Co3PtSi4 (space group R3), on the lattice of Co3NiSi4 | LDA | density of states N(E) averaged over approximately E_F ± 0.2 eV: 0.395 states/eV per atom